Simulation summary

When Si₂YZr (Pmc2₁) is calculated with r²SCAN, the Y 4d partial density of states at the Fermi level per eV per Y atom is 0.51, the Zr 4d partial density of states at the Fermi level per eV per Zr atom is 0.81 and the Si 3p partial density of states at the Fermi level per eV per Si atom is 0.095. When CrRhIr2 (Amm2) is calculated with r²SCAN, the Cr 3d partial density of states at the Fermi level per eV per Cr atom is 0.98, the Rh 4d partial density of states at the Fermi level per eV per Rh atom is 0.83 and the Ir 5d partial density of states at the Fermi level per eV per Ir atom is 0.68.